[EAM (force field)] Fe2PtNi (Pmmm), (110) surface, 6.4 Å film: surface energy σ = 2.13 J/m²
[rSCAN] (1 0 0) alpha-PbO2-type germanium(IV) oxide surface, slab thickness = 8.8 Å (remark: doubtful: it includes the strain energy of another functional's geometry): surface energy σ = 1.71 J/m²
[vdW-DF-C09] L12 Ni3Fe (Pm-3m), (111) surface, 4.0 Å film (remark: doubtful: it includes the strain energy of another functional's geometry): surface energy σ = 2.82 J/m²
[GGA-PBEsol] (0 1 0) ordered NiGe0.5Si0.5 surface (No. 11), slab thickness = 6.8 Å: surface energy σ = 1.91 J/m²
[MACE-MPA-0 (machine-learned potential)] (0001) ilmenite cadmium metastannate surface, slab thickness = 10.0 Å: surface energy σ = 0.62 J/m²
[revPBE] PdAg2 (Immm), (001) surface, 4.3 Å film (remark: doubtful: it includes the strain energy of another functional's geometry): surface energy σ = 0.81 J/m²
[MACE-MPA-0 (machine-learned potential)] paratellurite (tellurium(IV) oxide), (0 0 1) slab, slab thickness = 11.2 Å: surface energy σ = 0.25 J/m²
[GGA-PBE] (0 0 1) C49-titanium disilicide surface, slab thickness = 5.3 Å (remark: doubtful: it includes the strain energy of another functional's geometry): surface energy σ = 1.65 J/m²
[SevenNet-l3i5 (machine-learned potential)] (1 1 0) TiTaSi4 surface (No. 22), slab thickness = 8.2 Å: surface energy σ = 2.29 J/m²
[GGA-PBEsol] TiSiO4 (Cmmm), (100) surface, 9.4 Å film: surface energy σ = 1.05 J/m²
[RPBE+D3] Al (aluminium) (No. 225), (1 1 1) slab, slab thickness = 11.5 Å: surface energy σ = 1.09 J/m²; vs experiment: Al (fcc, Fm-3m): mean surface energy = 1.1 J/m²
[GGA-PBEsol] TiAuCu2 (P4/mmm), (110) surface, 4.5 Å film: surface energy σ = 1.47 J/m²
[r2SCAN+SOC] (0 1 0) TiNb2N3 surface (No. 63), slab thickness = 7.6 Å (remark: doubtful: it includes the strain energy of another functional's geometry): surface energy σ = 2.21 J/m²
[EAM (force field)] (1 1 0) Fe2CoCu surface (No. 47), slab thickness = 4.2 Å: surface energy σ = 1.50 J/m²
[r²SCAN] GaAl4As5 (Cm), (010) surface, 6.0 Å film: surface energy σ = 0.89 J/m²
[GGA-PBEsol] (11-20) Au3AgIn surface (No. 156), slab thickness = 9.2 Å (remark: doubtful: it includes the strain energy of another functional's geometry): surface energy σ = 0.84 J/m²
[GGA-PBE] (1 0 0) ordered MgSe0.4Te0.6 surface (No. 12), slab thickness = 9.2 Å: surface energy σ = 0.28 J/m²
[PET-MAD-S 1.6 (machine-learned potential)] (10-10) La2Sn surface (No. 194), slab thickness = 9.8 Å: surface energy σ = 0.97 J/m²
[DFT-LDA] (11-20) Na6SbBi surface (No. 187), slab thickness = 5.4 Å (remark: doubtful: it includes the strain energy of another functional's geometry): surface energy σ = 0.34 J/m²
[PET-OMAD-S (machine-learned potential)] (10-10) Hf2CN surface (No. 166), slab thickness = 4.6 Å: surface energy σ = 3.49 J/m²
[PW91] (11-20) ordered In0.5Ga0.5N surface (No. 160), slab thickness = 5.1 Å (remark: doubtful: it includes the strain energy of another functional's geometry): surface energy σ = 1.40 J/m²
[r²SCAN] LiCaN (Pnma), (010) surface, 3.6 Å film: surface energy σ = 0.90 J/m²
[DFT-LDA] CrB (Cmcm), (001) surface, 4.3 Å film (remark: doubtful: it includes the strain energy of another functional's geometry): surface energy σ = 4.54 J/m²
[GGA-PBE] LiInO2 (lithium indate) (No. 141), (0 0 1) slab, slab thickness = 4.6 Å (remark: doubtful: it includes the strain energy of another functional's geometry): surface energy σ = 0.72 J/m²